Calculated properties

PBE0-D3(BJ) on r²SCAN+rVV10 geometries run on H-containing amorphous SiBCN (8 at.% H, simulated as Si28B24N54C8H10), reaction B-C + H2 → B-H + H-C of one molecule with one B-C bond, on average for 3 bonds taken as representative (remark: the same calculation in r2SCAN+rVV10 missed its lab check on reaction energies; the glass is a bond-switching model; this glass's gap and easiest reactions may be those of defects) finished: energy of reaction from the separated gas molecule and glass, negative when energetically favored = 0.38 eV
HSE06 hybrid DFT run on SiO2 on GaN(1-100), N atom (bonded to 1 H at 1.02 Å and 3 Ga at 1.95 to 1.96 Å; 0.7 Å into the GaN from the interface) in a stack (remark: one small model of the interface) finished: net charge on N from ground-state IAO population analysis = -0.84 e